DFT results

bare In0.5Ga0.5As (110) substrate, surface In atom (bonded to 2 As, and to F and Cl of the adsorbate; 0.7 Å below the adsorbate-free surface's top heavy atom) beside reacted ClF3 (split into Cl (on As and In), F (on Ga), F (on In) and F (on Ga and In)), adsorbed at an areal density of 0.69/nm²
functional: r²SCAN on r²SCAN+rVV10 geometries
remark: the alloy is an ordered stand-in; other products may be lower
Bader charge of In (ground state): 1.09 e
Bader charge of In (with the core hole, counting its charge): 1.26 e